r²SCAN run on LuReN3 [Pnma], (120) surface finished: work function = 4.66 eV
r²SCAN run on trigonal Rh3F4 [P-3] finished: volume = 12.1 Å³ per atom
r2SCAN+U run on HoCdMnScO6 [P-1] finished: density = 7.03 g/cm³, energy above competing phases = 21 meV/atom
PBEsol+DMFT at 600 K, paramagnetic run on hexagonal VS [P6_3/mmc] finished: largest instantaneous local moment along one axis by DMFT = 2.96 μB, paramagnet's largest lasting local moment along one axis by DMFT = 2.79 μB, gap of the paramagnet by DMFT = 0.5 eV
r²SCAN run on hexagonal Sc2Be5C4 [P6_3/mmc] finished: bulk modulus = 183 GPa
r2SCAN+U run on monoclinic Co2MnSiO6 [P2/c] finished: largest atomic moment = 2.89 μB, magnetisation = 0.33 T, lead of parallel spins over the best other order = -18 meV per magnetic atom
r²SCAN run on Mo2SiO5 [P-1] finished: net magnetic moment = 0.00 μB per atom
HSE run on monoclinic Sc3MoN4 [P2/c] finished: theoretical band gap = 1.28 eV
r2SCAN+rVV10 run on Co3In2P4 [P21/m] finished: net magnetic moment = 0.00 μB per atom
r²SCAN run on GaF3 [R-3c], (01-12) surface finished: surface energy = 0.85 J/m²
r2SCANh run on Rh(NO2)3 [R-3] finished: net magnetic moment = 0.00 μB per atom
r²SCAN run on triclinic Pt2WO5 [P1] finished: volume = 13.4 Å³ per atom